Calculated properties

Q: What does DFT (r2SCAN) give for CdBi2 [I4122]?
A: The computed E_gap is 0.00 eV.

Q: What does r2SCAN+U give for Ni2B6O11 [C2]?
A: The modulus of rigidity (G) is 142.5 GPa and the E-modulus is 345 GPa.

Q: What does DFT (r2SCAN) give for Ca3Mg3Sb4 [R3m]?
A: The formation energy per atom is -0.92 eV/atom.

Q: What does DFT (r2SCAN) give for Na2AgH3 [Cmc21]?
A: The mass per unit volume is 3.04 g/cm³ and the cohesive energy of the solid is 2.16 eV/atom.

Q: What does r2SCANh give for LiBeB3N4 [C2]?
A: The computed E_gap is 4.60 eV.

Q: What does r2SCAN+rVV10 give for Mg3Cd2O4(OH)2 [P-3m1]?
A: The interlayer slip barrier per unit area is 11.68 meV/Å² and the energy barrier for interlayer sliding at the more resistant gap if two exist is 11.68 meV/Å².

Q: What does DFT (r2SCAN) give for K7CuF9 [R3m]?
A: The magnetic moment is 0.00 μB per atom.

Q: What does DFT-PBE give for Tb3Nb2B10 [P6/mmm] (spin polarisation off)?
A: The mass per unit volume is 7.88 g/cm³ and the electronic DOS g(E_F) is 0.17 per eV per atom.